Pb2ZrTiO6 [P4mm] | DFT (r2SCAN) | electron DOS mass m$_{de}$: 3.2 m_0 | CB effective density of states at room temperature: 1.4e+20 cm⁻³ | energy separation to the next conduction band: 0.11 eV | effective mass of a hole (m*$_h$): 0.62 m_0 | hole density-of-states effective mass: 1.0 m_0 | hole effective density of states (Nv) at room temperature: 2.7e+19 cm⁻³
NaSm2IrO6 [P21/c] | DFT (r2SCAN) | electron DOS mass m$_{de}$: 6.8 m_0 | CB effective density of states at room temperature: 4.5e+20 cm⁻³ | separation between the lowest conduction band and the next one of the same spin: 0.00 eV | effective mass of a hole (m*$_h$): 9.0 m_0 | hole density-of-states effective mass: 15 m_0 | hole effective density of states (Nv) at room temperature: 1.4e+21 cm⁻³
LiTl$_4$I$_5$ [R$\bar{3}$m] | r2SCAN+rVV10 | electron DOS mass m$_{de}$: 0.85 m_0 | CB effective density of states at room temperature: 1.9e+19 cm⁻³ | energy separation to the next conduction band: 0.64 eV | effective mass of a hole (m*$_h$): 0.39 m_0 | hole density-of-states effective mass: 0.37 m_0 | hole effective density of states (Nv) at room temperature: 5.7e+18 cm⁻³
C$_{10}$H$_{12}$Cl$_2$CuO$_6$ [C2/c] | r2SCAN+rVV10 | electron DOS mass m$_{de}$: 5.9 m_0 | CB effective density of states at room temperature: 3.6e+20 cm⁻³ | separation between the lowest conduction band and the next one of the same spin: 0.00 eV | effective mass of a hole (m*$_h$): 23 m_0 | hole density-of-states effective mass: 9.7 m_0 | hole effective density of states (Nv) at room temperature: 7.5e+20 cm⁻³
Pb$_2$AuI$_7$ [P$\bar{1}$] | r2SCAN+rVV10 | electron DOS mass m$_{de}$: 2.5 m_0 | CB effective density of states at room temperature: 1e+20 cm⁻³ | energy separation to the next conduction band: 1.77 eV | effective mass of a hole (m*$_h$): 1.3 m_0 | hole density-of-states effective mass: 2.6 m_0 | hole effective density of states (Nv) at room temperature: 1e+20 cm⁻³
zavaritskite (bismuth oxyfluoride) [P4/nmm] | DFT (r2SCAN) | electron DOS mass m$_{de}$: 0.51 m_0 | CB effective density of states at room temperature: 9.3e+18 cm⁻³ | energy separation to the next conduction band: 1.14 eV | effective mass of a hole (m*$_h$): 2.7 m_0 | hole density-of-states effective mass: 8.2 m_0 | hole effective density of states (Nv) at room temperature: 5.9e+20 cm⁻³
Fe2RhBr8 [Cm] | r2SCAN+U+rVV10 | electron DOS mass m$_{de}$: 10 m_0 | CB effective density of states at room temperature: 8.1e+20 cm⁻³ | separation between the lowest conduction band and the next one of the same spin: 0.01 eV | effective mass of a hole (m*$_h$): 22 m_0 | hole density-of-states effective mass: 11 m_0 | hole effective density of states (Nv) at room temperature: 9.7e+20 cm⁻³
Cs$_2$CeAcSe$_4$ [P2/m] | r2SCAN+rVV10 | electron DOS mass m$_{de}$: 17 m_0 | CB effective density of states at room temperature: 1.7e+21 cm⁻³ | separation between the lowest conduction band and the next one of the same spin: 0.00 eV | hole density-of-states effective mass: 25 m_0 | hole effective density of states (Nv) at room temperature: 3.1e+21 cm⁻³ | spacing between the uppermost valence band and the next one of like spin: 1.48 eV
Ba$_3$NF$_3$ [P2$_1$/m] | DFT (r2SCAN) | electron DOS mass m$_{de}$: 1.4 m_0 | CB effective density of states at room temperature: 4.3e+19 cm⁻³ | energy separation to the next conduction band: 0.04 eV | effective mass of a hole (m*$_h$): 4.5 m_0 | hole density-of-states effective mass: 8.2 m_0 | hole effective density of states (Nv) at room temperature: 5.9e+20 cm⁻³
W$_2$MoSe$_2$S$_4$ [P3m1] | r2SCAN+rVV10 | electron DOS mass m$_{de}$: 1.5 m_0 | CB effective density of states at room temperature: 4.6e+19 cm⁻³ | energy separation to the next conduction band: 0.33 eV | effective mass of a hole (m*$_h$): 0.79 m_0 | hole density-of-states effective mass: 1.8 m_0 | hole effective density of states (Nv) at room temperature: 5.9e+19 cm⁻³
cubic yttrium hydride oxide [F$\bar{4}$3m] | DFT (r2SCAN) | electron DOS mass m$_{de}$: 2.5 m_0 | CB effective density of states at room temperature: 9.9e+19 cm⁻³ | energy separation to the next conduction band: 2.56 eV | effective mass of a hole (m*$_h$): 1.6 m_0 | hole density-of-states effective mass: 7.6 m_0 | hole effective density of states (Nv) at room temperature: 5.3e+20 cm⁻³
ThAl$_4$C$_4$ [I4/m] | DFT (r2SCAN) | electron DOS mass m$_{de}$: 1.3 m_0 | CB effective density of states at room temperature: 3.7e+19 cm⁻³ | energy separation to the next conduction band: 1.31 eV | effective mass of a hole (m*$_h$): 0.99 m_0 | hole density-of-states effective mass: 1.8 m_0 | hole effective density of states (Nv) at room temperature: 5.9e+19 cm⁻³